First-principles data

Nb3Si5C8 (space group P3m1), +1.2% uniaxial strain along [1-100] by SevenNet-0 (machine-learned potential) => volume 11.8 Å³ per atom
tetragonal MgTl<sub>2</sub>CdF<sub>6</sub> (space group P4/mmm, #123), under an applied pressure of 3 GPa by GAM => volume 15.8 Å³ per atom